BeCoF5 [P4/n] by r²SCAN → E_f -2.69 eV/atom